Calculated properties

VBN2 [P-6m2] by rVV10 (remark: not the ground state; doubtful) => largest local magnetic moment (spin contribution) 0.845 Bohr magnetons
rhombohedral dichromium trisulfide [R-3] by r2SCAN (remark: not the ground state) => largest local magnetic moment (spin contribution) 3.106 Bohr magnetons; vs expt.: ordered moment 1.36 μB (β, for Cr, 4.2 K, Cr II site)
Co2CdAs2O8 [Fddd] by PBE+U => largest local magnetic moment (spin contribution) 2.710 Bohr magnetons
lead nickel tungstate [Fm-3m], +2% uniaxial deformation along [001], cell otherwise fixed by HSE06 => largest local magnetic moment (spin contribution) 1.751 Bohr magnetons
1T-MnLi2O2 by SCAN => largest local magnetic moment (spin contribution) 4.513 Bohr magnetons
MnNi [P4/mmm] by PBEsol => largest local magnetic moment (spin contribution) 2.679 Bohr magnetons
Fe2La2BaO7 [I4/mmm] by PBE+U => largest local magnetic moment (spin contribution) 4.180 Bohr magnetons
VNa4F7 [P1] by PBE+U => largest local magnetic moment (spin contribution) 1.900 Bohr magnetons
Ni2Ca3O6 [R-3c] by PBE+U => largest local magnetic moment (spin contribution) 1.760 Bohr magnetons
CrYAsS [P4/nmm], in the LaCrAsS lattice by HSE03 => largest local magnetic moment (spin contribution) 3.376 Bohr magnetons
Ni4EuP2 [P42/mnm] by PBE+U => largest local magnetic moment (spin contribution) 6.620 Bohr magnetons
Ti2CoCu [P4/mmm] by r2SCAN (remark: doubtful) => largest local magnetic moment (spin contribution) 1.349 Bohr magnetons
CrCaSi [P63/mmc] by PBE => largest local magnetic moment (spin contribution) 3.490 Bohr magnetons
La5MnPb3 [P63/mcm] by PBE => largest local magnetic moment (spin contribution) 3.420 Bohr magnetons
KV3O8 [P21/m] by PBE+U => largest local magnetic moment (spin contribution) 0.000 Bohr magnetons
ZnCo4Fe2Si [R-3m] by WC => largest local magnetic moment (spin contribution) 2.731 Bohr magnetons